r²SCAN+rVV10//rev-vdW-DF2 predicts that CH3N(CH)CH2* → CH3N(CH)CH* + H* on Ni(111) (remark: the same calculation in rev-vdW-DF2 missed its lab check) has a reaction barrier measured from the adsorbed reactant of 0.51 eV.